Q: What does PET-OMat-S (machine-learned potential) give for V2MoGe2 (vanadium molybdenum germanide) (P4/mbm, No. 127)?
A: The formation energy is -0.2 eV atom⁻¹.

Task: estimate the MACE-MPA-0 (machine-learned potential) result for a nanosheet of MnRhCl6 (manganese rhodium chloride) (C2, No. 5) (1 layer thick) (remark: doubtful: it includes the strain energy of another functional's geometry).
Answer: formation energy -0.9 eV atom⁻¹

Q: What does MS-PBEl give for ZrCrGe (P-62m) (remark: doubtful: it includes the strain energy of another functional's geometry)?
A: The formation energy is -0.5 eV atom⁻¹.

Q: What does HSE06 give for In4AlSb5 (indium aluminum antimonide) (I-4m2, No. 119)?
A: The formation energy is -0.2 eV atom⁻¹.

Task: estimate the GGA-PBEsol result for CaHfSiO5 (C2/c, No. 15).
Answer: formation energy -3.3 eV atom⁻¹

Q: What does mBEEF give for YScVAsO8 (I-4m2, No. 119)?
A: The formation energy is -2.9 eV atom⁻¹.

Task: estimate the HSE06 result for PtPd8As2 (platinum palladium arsenide) (C2/m, No. 12) (remark: doubtful: it includes the strain energy of another functional's geometry).
Answer: formation energy -0.4 eV atom⁻¹

Task: estimate the GGA-PBEsol result for Sr3IrO6 (C2/m) (remark: doubtful: two programs disagree under PBEsol).
Answer: formation energy -2.1 eV atom⁻¹